Task: estimate the DFT-r2SCAN result for a Σ27(552) grain boundary in Mo.
Answer: grain boundary energy 2.264 J/m^2, excess volume 0.291 Å and specific resistance γR 0.682 fΩ m²

Task: estimate the r²SCAN (VASP, on a learned potential's structure, cutoff ev: 450, mesh ang: 45) result for the Cu Σ13(320) grain boundary.
Answer: grain boundary energy 0.849 J/m^2